DFT results

1. Zn5Cu4Rh in P4/mmm, No. 123: r2SCAN computed E_gap 0.00 eV